Simulation summary

With r2SCAN on r2SCAN+rVV10 geometries, we obtain for a surface N atom (bonded to H and Si, and to C of the adsorbate; accepting an H bond from N, donating an H bond to N; level with the adsorbate-free surface's top heavy atom) beside reacted CH2 (turned into CH3 (with H from the slab, on N)) on β-Si3N4 (0001) with surface densities of 6.0 nm⁻² for NH2 and 6.0 nm⁻² for NH (coverage = 0.67/nm2) (remark: other products may be lower) a ground-state Bader charge of N of -1.60 e and a Bader charge of N with the core hole (hole charge included) of -1.38 e.